crystal & space group & functional & formation enthalpy [eV/atom] \\
\hline
In$_8$Pb$_2$Sn intermetallic & C2/m, #12 & r2SCAN & 0.03 \\
CaThH4 & P4/mmm & PBEsol & -0.58 \\